Calculated properties

Crystal & Space group & Theory & Real part of the dielectric constant at a wavelength of 633 nm & Imaginary relative permittivity (2nk) at 633 nm \\
\hline
BaAu8Zn4 & I4/mmm & r2SCAN meta-GGA & -19 & 16 \\
strontium palladium copper germanide Sr$_{3}$Pd$_{2}$Cu$_{2}$Ge$_{4}$ & Immm, No. 71 & r2SCAN meta-GGA & -5.5 & 9.5 \\